## GeF₄ (space group Cmce, no. 64)
r2SCAN meta-GGA results
density ρ: 4.06 g/cm3
energy relative to competing phases: -604 meV/atom
cohesion energy: 4.01 eV per atom
measured: GeF4 (phase not stated): density = 3.148 g/cm³ (78 K)

## Ni-Bi compound NiBi₃ (space group Pnma, no. 62)
revTPSS results
density ρ: 11.14 g/cm3
total density of states (TDOS) at EF: 0.59 per eV per atom
measured: density = 10.9 g/cm³ (single crystal, X-ray density, X-ray diffraction)

## CoGa₃(BO₃)₄ (space group R32, no. 155)
r2SCAN meta-GGA results
density ρ: 4.99 g/cm3
energy relative to competing phases: 15 meV/atom
cohesion energy: 5.83 eV per atom

## ordered InSb₀.₅As₀.₅ (space group P2₁2₁2₁, no. 19)
r²SCAN+rVV10 results
density ρ: 5.37 g/cm3
cohesion energy: 2.98 eV per atom

## Ba₃Y₂MoO₉ (barium yttrium molybdenum oxide) (space group Immm, no. 71)
r2SCAN meta-GGA results
density ρ: 5.92 g/cm3
energy relative to competing phases: 22 meV/atom
cohesion energy: 6.21 eV per atom

## BaVO₃Br (space group Pnma, no. 62)
r2SCAN meta-GGA results
density ρ: 4.87 g/cm3
cohesion energy: 5.50 eV per atom

## CsSc₃Th₂S₆ (cesium scandium thorium sulfide) (space group P3̄m1, no. 164)
r2SCAN meta-GGA results
density ρ: 5.78 g/cm3
energy relative to competing phases: 47 meV/atom
cohesion energy: 5.55 eV per atom
total density of states (TDOS) at EF: 0.41 per eV per atom

## BiGaO₃ (bismuth gallium oxide) (space group R3c, no. 161)
r2SCAN meta-GGA results
density ρ: 8.95 g/cm3
cohesion energy: 4.38 eV per atom

## Mg₃WN₄ (magnesium tungsten nitride) (space group P4̄3m, no. 215)
r²SCAN+rVV10 results
density ρ: 5.08 g/cm3
cohesion energy: 5.18 eV per atom

## ScInSe₃ (scandium indium selenide) (space group Cmc2₁, no. 36)
r²SCAN+rVV10 results
density ρ: 4.95 g/cm3
energy relative to competing phases: 28 meV/atom
cohesion energy: 4.28 eV per atom

## Heusler YPd₂Sn
r2SCAN meta-GGA results
density ρ: 9.06 g/cm3
energy relative to competing phases: 27 meV/atom
cohesion energy: 4.77 eV per atom
total density of states (TDOS) at EF: 0.46 per eV per atom

## SrMgO₂ (strontium magnesium oxide) (space group Pnma, no. 62)
r2SCAN meta-GGA results
density ρ: 4.52 g/cm3
energy relative to competing phases: 87 meV/atom
cohesion energy: 5.18 eV per atom

## Na₂Si₂O₅ (space group I4̄c2, no. 120)
r2SCAN meta-GGA results
density ρ: 2.12 g/cm3
energy relative to competing phases: 94 meV/atom
cohesion energy: 5.49 eV per atom
measured: Na2Si2O5 (β, P21/c): density = 2.56 g/cm³ (direct density measurement)

## CsSc3Sb2Te2 (space group R-3m)
r²SCAN+rVV10 results
density ρ: 5.31 g/cm3
cohesion energy: 4.30 eV per atom
total density of states (TDOS) at EF: 0.124 per eV per atom

## Nb-Re compound Nb₂Re (space group I4/mmm, no. 139)
r2SCAN meta-GGA results
density ρ: 12.25 g/cm3
energy relative to competing phases: -7 meV/atom
cohesion energy: 7.09 eV per atom
total density of states (TDOS) at EF: 0.39 per eV per atom

## Zr₄O (zirconium oxide) (space group P6₃/mmc, no. 194)
r2SCAN meta-GGA results
density ρ: 6.60 g/cm3
energy relative to competing phases: 77 meV/atom
cohesion energy: 6.26 eV per atom
total density of states (TDOS) at EF: 0.66 per eV per atom

## Th3Ni (space group Cmcm), no spin
r2SCAN meta-GGA results
density ρ: 11.64 g/cm3
cohesion energy: 5.84 eV per atom
total density of states (TDOS) at EF: 0.971 per eV per atom

## Ta-Pd-Au compound TaPd₃Au₄ (space group P4mm, no. 99)
r2SCAN meta-GGA results
density ρ: 16.28 g/cm3
cohesion energy: 4.43 eV per atom
total density of states (TDOS) at EF: 0.893 per eV per atom

## Ni-Pd-Al compound NiPdAl₂ (space group Fm3̄m, no. 225)
r2SCAN meta-GGA results
density ρ: 6.97 g/cm3
energy relative to competing phases: 61 meV/atom
cohesion energy: 4.72 eV per atom
total density of states (TDOS) at EF: 0.35 per eV per atom

## W₅Mo₂Ge₂ (tungsten molybdenum germanide) (space group I4/mmm, no. 139)
r2SCAN meta-GGA results
density ρ: 14.94 g/cm3
cohesion energy: 6.57 eV per atom
total density of states (TDOS) at EF: 0.365 per eV per atom

## Ni-Pt-Ga compound Ni₂PtGa₃ (space group Cmmm, no. 65)
DFT (PBEsol) results
density ρ: 9.63 g/cm3
energy relative to competing phases: 29 meV/atom
total density of states (TDOS) at EF: 0.37 per eV per atom

## Zr₂O (zirconium oxide) (space group Pnnm, no. 58)
r2SCAN meta-GGA results
density ρ: 6.92 g/cm3
cohesion energy: 6.70 eV per atom
total density of states (TDOS) at EF: 0.387 per eV per atom

## Rb₂CdO₂ (rubidium cadmium oxide) (space group Pbcn, no. 60)
r2SCAN meta-GGA results
density ρ: 4.94 g/cm3
energy relative to competing phases: -23 meV/atom
cohesion energy: 2.90 eV per atom

## ZnFeCr₄O₈ (zinc iron chromium oxide) (space group F4̄3m, no. 216)
r2SCAN meta-GGA results
density ρ: 5.24 g/cm3
energy relative to competing phases: 5 meV/atom
cohesion energy: 5.27 eV per atom

## ordered ZnTe₀.₅S₀.₅ (space group Cm, no. 8)
r2SCAN meta-GGA results
density ρ: 5.08 g/cm3
energy relative to competing phases: 50 meV/atom
cohesion energy: 2.77 eV per atom

## ordered LiSrSb₀.₇₅As₀.₂₅ (space group P6₃/mmc, no. 194)
r2SCAN meta-GGA results
density ρ: 4.17 g/cm3
energy relative to competing phases: 17 meV/atom
cohesion energy: 3.14 eV per atom

## Rh2SbTe (space group P-6m2)
r²SCAN+rVV10 results
density ρ: 9.77 g/cm3
energy relative to competing phases: 36 meV/atom
cohesion energy: 4.67 eV per atom
total density of states (TDOS) at EF: 0.51 per eV per atom

## K₂Ra₂BaO₄ (potassium radium barium oxide) (space group R3̄m, no. 166)
r2SCAN meta-GGA results
density ρ: 6.05 g/cm3
energy relative to competing phases: 23 meV/atom
cohesion energy: 4.10 eV per atom

## Li₄CdGe₂Te₂Se₅ (space group Cc, no. 9)
r²SCAN+rVV10 results
density ρ: 4.29 g/cm3
energy relative to competing phases: 13 meV/atom
cohesion energy: 3.26 eV per atom

## MoO₃ (molybdenum oxide) (space group R3c, no. 161)
r²SCAN+U results
density ρ: 4.51 g/cm3
energy relative to competing phases: -35 meV/atom
measured: MoO3 (molybdite, orthorhombic, Pnma): density = 4.692 g/cm³ (294 K)

## Co₂FeSi (cobalt iron silicide) (space group Cmcm, no. 63)
r2SCAN meta-GGA results
density ρ: 7.60 g/cm3
energy relative to competing phases: 48 meV/atom
cohesion energy: 5.06 eV per atom
total density of states (TDOS) at EF: 0.24 per eV per atom

## CdGe₃O₇ (space group P1̄, no. 2)
r2SCAN meta-GGA results
density ρ: 5.83 g/cm3
energy relative to competing phases: 108 meV/atom
cohesion energy: 4.60 eV per atom